When Rh3Bi2S2 [C2/m] (r2SCAN structure, axes c < b < a) is calculated with r2SCAN + Boltzmann transport with a constant mean free path (remark: this method missed its lab check; the bands' parts of the mean Hall coefficient nearly cancel, so unequal scattering could change even its sign; so anisotropic that a polycrystal's value can lie far from the mean), the apparent carrier density 1/(e·abs(⟨R_H⟩)) at 295 K is 2.06 ×10²² cm⁻³ and the Hall mobility μ_H at 295 K per nanometer of mean free path is 0.886 cm²/Vs.
We ran DFT-PBEsol on a 2-atom cobalt cluster supported on monolayer PtSe2 in the 1T phase (lowest-energy structure found, unreacted with the surface) (remark: the same calculation in r2SCAN+rVV10 missed its lab check; rests on an intact structure that is metastable against reacting with the surface) and found that its energy gain per atom on clustering of isolated adatoms (positive if clustering is favourable) is 0.15 eV, its energy cost of splitting off one atom as an isolated adatom is 0.29 eV, its energy per atom above the bulk-metal reference is 2.60 eV and its per-atom atomization energy of the supported cluster, to free atoms and the bare surface is 3.22 eV.
When an O atom (bonded to 1 Si at 1.66 Å and 2 Al at 1.93 to 1.97 Å; 0.9 Å into the amorphous Al2O3 from the interface) in a stack of Al2O3 on (001) silicon is calculated with r2SCAN ΔSCF on HSE06 geometries (remark: atoms' shifts narrowly missed their lab check; one small model of the interface), the O 1s BE shift (reference: mean peak position inside the amorphous Al2O3 film) is -0.32 eV.
We ran one-shot HSE06 on r2SCAN+rVV10 orbitals and geometries on a polar o-phase (Pca21) Hf0.5Zr0.5O2 (011) film with 8 layers of metal ions and vacuum on both sides (polar axis along c, alternating Hf and Zr planes, 1 HCl adsorbed per 37 Å² surface cell on each side) (remark: not checked against measurements) and found that its energy of the uncleaved crystal above the bulk monoclinic phase (space group P21/c) is 66.1 meV per cation.
When the band of the O-H stretch of OH bonded to three In (3 modes per cell) at the reacting site before the step O-H* + HfCl4 → O-HfCl3* + HCl on hydroxylated bixbyite In2O3(111) slab carrying 3.4 bridge-bonded OH per nm² (slab model with a cell area of 1.8 nm²) is calculated with rev-vdW-DF2 (remark: such values missed their lab check in r2SCAN+rVV10), the harmonic freq. (intensity-weighted avg.) is 3654 cm⁻¹.
We ran RPBE on the Ti adatom on Al/Ti-terminated L10 TiAl(110) (surface reconstruction not considered) (remark: the same calculation in r2SCAN missed its lab check on pure metals' adatoms; its lowest form is Ti on Al's site plus Al adatom; uses lower magnetic states in which it wasn't relaxed) and found that its migration energy barrier in the [1-10] direction is 1.01 eV, its Arrhenius activation energy for diffusion (formation + migration) in direction [1-10], stoichiometric material at 300 °C is 2.50 eV, its energy barrier for migration parallel to [1-10] from the lowest metastable minimum on the path is 1.00 eV, its migration energy barrier transverse to [1-10] is 1.01 eV, its effective diffusion barrier across [1-10], formation energy plus migration barrier, stoichiometric crystal at 300 °C is 2.50 eV and its transition-state energy above the lowest-lying metastable state on the migration path across [1-10] is 1.00 eV.
When an O atom (bonded to 2 In, 1 Ga and 1 Zn; 2.74 Å from the defect) at interstitial H (charge +1; as a hydroxyl; nearest metals Ga at 2.5 Å, In at 2.7 Å, In at 2.8 Å, Ga at 3.1 Å and In at 3.1 Å) in amorphous InGaZnO4 is calculated with HSE06 on r2SCAN geometries (remark: such values missed their lab check; a learned potential made the glass), the C_Q(¹⁷O) is 2.16 MHz.
When Ag5Ba [P6/mmm, No. 191] is calculated with RPBE + Boltzmann transport (remark: the same calculation in r2SCAN missed its lab check), the electron-phonon resistivity at 673 K along [100] is 72.4 μΩ cm, the ρ_c(673 K), phonon-limited is 23.6 μΩ cm and the average electrical resistivity over crystal directions at 673 K, phonon scattering only is 42.9 μΩ cm.
When the surface reaction IrCl(CO)3_ads → IrCl(CO)2_ads + CO_ads over Ir(111) is calculated with optB88-vdW//rev-vdW-DF2 (remark: the same calculation in rev-vdW-DF2 missed its lab check; it probably has a faster way to split), the forward barrier E_a,fwd, referenced to the adsorbed reactant is 0.03 eV and the transition-state energy relative to the gas-phase reactant is -3.21 eV.
When the surface reaction Mo(CO)(NO)_ads → Mo(CO)_ads + NO_ads over Mo(321) is calculated with rev-vdW-DF2, the Mo-N bond length in the transition state (breaking bond) is 2.68 Å, the magnitude of the imaginary frequency at the transition state in the rigid-slab approximation is 167 cm⁻¹, the net adsorbate charge at the transition state from Bader analysis is -2.18 e and the ZPE difference between transition state and initial state is -0.03 eV.
We ran HSE06 ΔSCF on r2SCAN+rVV10 geometries on an O atom (bonded to C and Al) of intact adsorbed Al(OMe)3 on α-cristobalite SiO2(101) slab with single (Q3) silanols at a coverage of 4.9 nm⁻² (surface coverage 0.61 nm⁻²) (remark: not checked against measurements) and found that its core-level O 1s binding-energy shift (relative to O bonded to C and Al in gaseous Al(OMe)3) is -0.81 eV.
We ran LDA on rescaled PBEsol geometries on the [1-11]-oriented step edge on the (110) face of AlNi [Pm-3m, No. 221] (non-reconstructed (6 5 -1) vicinal slab, 1 ML step height, 12.9 Å terrace width) (remark: the same calculation in r2SCAN+rVV10 missed its lab check) and found that its step energy per repeat unit along the edge is 698 meV and its step line energy is 142.1 meV/Å.
When Ge [Fd-3m, No. 227] (relaxed [100] tensile loading at a fixed hydrostatic pressure of 4 GPa, with the pressurized crystal as the stress and strain reference) is calculated with DFT (r2SCAN), the bond length d of the most stretched Ge–Ge pair at a tensile strain of 12.5% is 2.481 Å, the bond length d of the most stretched Ge–Ge pair at a tensile strain of 15% is 2.498 Å, the bond length d of the most stretched Ge–Ge pair at a tensile strain of 17.5% is 2.514 Å, the bond length d of the most stretched Ge–Ge pair at a tensile strain of 20% is 2.529 Å, the bond length d of the most stretched Ge–Ge pair at a tensile strain of 22.5% is 2.546 Å and the bond length d of the most stretched Ge–Ge pair at a tensile strain of 25% is 2.560 Å.
We ran RPBE-D3//r2SCAN+rVV10 on CoCp(CO)2 adsorbed on Si(111), with one H on each top Si atom (non-dissociative adsorption, θ = 0.87 nm⁻²) (remark: not checked against measurements) and found that its ΔE_ads (negative means binding) is -0.38 eV.
When the aqueous conversion of [Co(OH)3(H2O)3] (octahedral, singlet) to [Co(OH)3(H2O)2] (trigonal bipyramidal, quintet) (water gained or lost referenced to the liquid) is calculated with PBE0-D3(BJ)/SMD//B3LYP-D4 with no outer waters (remark: not checked against measurements), the ΔG° at 25 °C is -45.0 kJ/mol.
When 4H-SiC (P63mc) with Bi on 2.78% of the Si sites (1.3×10²¹ cm⁻³) (periodic array of neutral dopants, site beside 4 C (quasi-cubic), at the undoped r2SCAN lattice, site symmetry 3m, no spin-orbit coupling) is calculated with DFT (r2SCAN) (remark: not checked against measurements; another form is close in energy, and other methods may prefer it; its carriers are neither clearly free nor bound), the theoretical dopant-induced band-gap change ΔE_g between host-derived band edges is -0.123 eV.
When the second transition state for hydrolysis of the Ga–P bond in the GaP cluster model Ga(OH)2(H2O)-PH2 in water (1 further explicit water, in pure water, hydrolysis; at this point: Ga-O forms and Ga-P breaks) is calculated with ωB97M-V/SMD//B3LYP-D4, the Wiberg index of the scissile Ga–P bond to the leaving group is 0.39, the IAO partial charge of the central Ga is 1.23 e, the IAO charge q(P) of the leaving atom is 0.21 e and the Wiberg index of the developing Ga···O bond is 0.34.
When the aqueous half-reaction [PtCl3(OH)(H2O)2] + 2 e⁻ ⇌ [PtCl3(OH)]²⁻ + 2 H2O is calculated with ωB97M-V/SMD//B3LYP-D4 with no outer waters and a literature proton hydration energy (remark: this method missed its lab check; the method's mean absolute error on like measurements is 0.49 V), the E° vs SHE is 1.04 V.
When Mg on Si's site in NiSi [Pnma] is calculated with optB86b-vdW on r2SCAN geometries (remark: not checked against measurements), the solution energy of Mg relative to bulk Mg and bulk Si is 0.50 eV.
When the gas-phase dissociative ionization e⁻ + CH2BrI → CH2Br⁺ + I + 2 e⁻ is calculated with PBE0-D3(BJ)//ωB97X-D3(BJ), the thermochemical threshold at 0 K is 10.83 eV.
We ran DFT (r2SCAN) on the 96 O atoms in a-InGaZnO (In:Ga:Zn = 3:1:2) (sample 3, generated by quenching, no defect introduced) (remark: not checked against measurements; a learned potential made the glass) and found that its O 1s XPS binding energy shift from the all-O average (initial-state approximation, mean of the 3 sites bonded to 1 Ga and 3 Zn) is 0.00 eV, its O 1s XPS binding energy shift from the all-O average (initial-state approximation, mean of the 10 sites bonded to 2 In and 1 Ga) is -0.01 eV, its average initial-state O 1s binding energy shift of the 4 atoms coordinated by 2 In, 1 Ga and 1 Zn relative to the overall O average is 0.20 eV, its O 1s XPS binding energy shift from the all-O average (initial-state approximation, mean of the 7 sites bonded to 2 In and 1 Zn) is -0.22 eV, its O 1s XPS binding energy shift from the all-O average (initial-state approximation, mean of the 8 sites bonded to 2 In and 2 Zn) is -0.02 eV and its average initial-state chemical shift in O 1s binding energy for the 6 sites that are 3-fold coordinated by indium, referenced to the mean over all oxygen sites is -0.26 eV.
When WSi2 [I4/mmm, No. 139] (C11b phase, under uniaxial tensile stress along [110]) is calculated with DFT-PBEsol (remark: not checked against measurements; in r2SCAN an instability sets in before the peak), the engineering tensile strain at peak stress is 22.5 %.
When the reaction C2H2(g) → C2H2* (addition to dangling bonds; one C atom bonds to the bare site) at a bare Si atom on otherwise H-passivated 4H-SiC(0001) (Si-H at a neighbouring site, 0.98 nm² periodic surface cell) is calculated with ωB97M-V//r2SCAN+rVV10 (remark: r2SCAN+rVV10 missed its lab check on barriers), the E_a from the adsorbed state is 0.11 eV, the relative energy of the transition state (zero = separated reactants) is -0.08 eV, the ΔE‡_rev is 1.22 eV and the E_a,overall (largest energy increase from any state to a later one) is 0.11 eV.
When the gas-phase dissociative electron attachment e⁻ + NiCp → Ni + Cp⁻ is calculated with B2GP-PLYP-D3(BJ)//ωB97X-D3(BJ) (remark: not checked against measurements), the thermochemical threshold at 0 K is 1.05 eV.
We ran DFT (r2SCAN) on a vacancy of O in rutile GeO2 [P42/mnm] (in its lowest form at each charge) (remark: not checked against measurements) and found that its E(2+/0) - E_VBM is 1.65 eV, its pressure coefficient of ε(+2/0) − E_V is -3 meV/GPa and its pressure dependence of the (+2/0) level depth below E_C, d(E_C − E_T)/dP is 55 meV/GPa.
We ran DD-PBE0 on r2SCAN geometries on an extra Cu atom in amorphous Ga2O3 (charge +2, Fermi level at mid-gap, mean over cells' lowest sites) (remark: not checked against measurements; a learned potential made the glass; the glass settled further in some cells) and found that its solution energy relative to a free copper atom is -4.75 eV.
We ran rev-vdW-DF2 on ZrCl4(ads) on clean Co(0001) (non-dissociative adsorption, θ = 1.19 nm⁻²) (remark: the same calculation in r2SCAN+rVV10 missed its lab check) and found that its ΔE_ads (negative means binding) is -2.18 eV.
When the gas-phase reaction InCp → In + Cp is calculated with CCSD(T)//PBE0-D3(BJ) (remark: not checked against measurements; spin-orbit coupling is treated only roughly), the enthalpy of bond dissociation at 298 K is 314.3 kJ/mol.
We ran DFT (LDA) on anatase TiO2 with 1 Zr for Ti in 8 formula units ((101) film at +2% biaxial strain, space group P1, the ideal anatase cell's axes, single domain at 0 K and fixed strain) (remark: the same calculation in r2SCAN+rVV10 missed its lab check; the cell is polar, so this may be a frozen ferroelectric's response) and found that its through-thickness large-signal dielectric constant κ for a ±1 MV/cm field swing is 45.8, its out-of-plane polarization change ΔP_⊥ under a field of 1 MV/cm applied in the stiffer sense is 3.90 μC cm⁻² and its out-of-plane energy storage density at 1 MV/cm (stiffer polarity) is 1.93 J/cm³.
We ran LAK on r2SCAN geometries on an O atom (bonded to 2 In and 1 Ga; 3.02 Å from the defect) at interstitial H (charge -1; as H on metal; nearest metals In at 1.9 Å, In at 2.0 Å, Zn at 2.8 Å, In at 2.9 Å and Ga at 3.2 Å) in a-InGaZnO (In:Ga:Zn = 1:4:1) (remark: such values missed their lab check; a learned potential made the glass; usually not the lowest form at this charge; the sign means little, as η is near 1) and found that its C_Q(¹⁷O) is -4.92 MHz.
When dissolved W in VN [P-6m2] (rich limits set by the pure elements or spontaneous vacancies, ignoring other compounds) is calculated with DFT (r2SCAN) (remark: this method missed its lab check), the activation energy for V-vacancy-mediated diffusion at equilibrium under V-rich conditions, referenced to the most stable site is 7.97 eV and the activation energy for V-vacancy-mediated diffusion at equilibrium under N-rich conditions, referenced to the most stable site is 5.26 eV.
We ran HSE06 on r2SCAN geometries on an O atom (bonded to 3 In and 1 Zn at 1.91 to 2.25 Å) in a-InGaZnO (In:Ga:Zn = 1:1:2) (sample 5, generated by quenching, no defect introduced) (remark: such values missed their lab check; a learned potential made the glass) and found that its C_Q(¹⁷O) is -0.86 MHz.